{"compound": "trigonal GePb2Se3", "space_group": "P3m1", "method": "DFT-PBE", "remark": "doubtful: it includes the strain energy of another functional's geometry", "ΔHf [eV/atom]": -0.41}
{"compound": "trigonal Mg3S2Se", "space_group": "P3m1", "method": "PET-MAD-S 1.6 (machine-learned potential)", "ΔHf [eV/atom]": -1.60}
{"compound": "hexagonal lutetium monotelluride (LuTe)", "space_group": "P6_3/mmc", "method": "DFT-PBEsol", "ΔHf [eV/atom]": -1.15}
{"compound": "tetragonal hafnium germanate (HfGeO4)", "space_group": "P4/nbm", "method": "DFT-PBEsol", "ΔHf [eV/atom]": -2.63}
{"compound": "trigonal S2Se3Te3Ti4", "space_group": "P3m1", "method": "DFT-PBE", "remark": "doubtful: it includes the strain energy of another functional's geometry", "ΔHf [eV/atom]": -0.88}
{"compound": "hexagonal ordered Pd2Ge0.5Sn0.5", "space_group": "P-6m2", "method": "PBE+rVV10L", "remark": "doubtful: it includes the strain energy of another functional's geometry", "ΔHf [eV/atom]": -0.45}
{"compound": "tetragonal ordered Nb0.4Ta0.6", "space_group": "I4/mmm", "method": "LAK", "remark": "doubtful: it includes the strain energy of another functional's geometry", "ΔHf [eV/atom]": 0.02}
{"compound": "orthorhombic FeMnNiPt", "space_group": "Pmmm", "method": "DFT-PBEsol", "remark": "doubtful: it includes the strain energy of another functional's geometry", "ΔHf [eV/atom]": -0.09}